Calculated properties

bare Ir(111) slab, C atom (bonded to 3 H and C; C-C 1.52 Å) of intact adsorbed Ru(EtCp)2, coverage = 0.98/nm2 | PBEsol ΔSCF on r2SCAN+rVV10 geometries (remark: not checked against measurements; partly dissociated, with a bond stretched by over 18%; at best metastable, as a reacted form is lower; the hole is probably overscreened in this small cell) | core-level C 1s binding-energy shift (relative to C bonded to 3 H and C in gaseous Ru(EtCp)2, after adding the adsorbate-free surface's work function): -0.08 eV
amorphous SiO2 with 4.1 OH per nm², C atom (in a molecule with no bond to the surface; bonded to H and 2 C) of intact adsorbed hexafluoroacetylacetone (enol), coverage 0.69 per nm² | r2SCAN ΔSCF on r2SCAN+rVV10 geometries (remark: not checked against measurements; one small patch, and a learned potential made the glass; the surface is metastable, as it has a lower form) | ΔBE(C 1s) vs. C bonded to H and 2 C in Hhfac(g): -0.67 eV | initial-state part of the C 1s shift (relative to C bonded to H and 2 C in gaseous Hhfac): 0.01 eV | final-state (screening) part of the C 1s shift (relative to C bonded to H and 2 C in gaseous Hhfac): -0.68 eV